Au4Mg4Ba3 (Immm), neutral vacant Au site (next to 3 Ba and 6 Mg), 33-atom cell, μi = μi(pure element) by DFT (r2SCAN) → formation enthalpy 2.15 eV
CrWB (Immm), (100) facet, 4.6 Å thick layer by HISS → workfunction 4.28 eV
MnCrNb2 (Fm-3m), (110) facet, 4.3 Å thick layer by DFT (r2SCAN) → theoretical energy gap 0.00 eV
SiGe2N4 (P21/m), (010) facet, 6.0 Å thick layer by optB86b-vdW (remark: doubtful: it includes the strain energy of another functional's geometry) → surface energy per unit area 2.40 J/m²
Rb2PoBr6 (Fm-3m), (111) facet, 12.5 Å thick layer by DFT-PBEsol → theoretical energy gap 2.47 eV
Sn4AuPd (P4/mmm), Cd on the Sn site, 25% Cd doping by r2SCAN+SOC → electronic DOS in a window of about ±0.4 eV centered on the Fermi energy 0.344 states/eV per atom
CaZnSi (P63/mmc) by SevenNet-0 (machine-learned potential) → volume per atom 21.4 Å^3/atom
Fe3Pt2Ni (P4/mmm) by DFT-PBEsol → elastic constant C13 165.7 GPa, elastic constant C33 326.4 GPa, elastic constant C44 132.4 GPa, largest single-site spin moment (m_max) 2.855 μB, Poisson's ratio (Voigt–Reuss–Hill average) 0.289, longitudinal wave speed cL in a polycrystal 5.253 km/s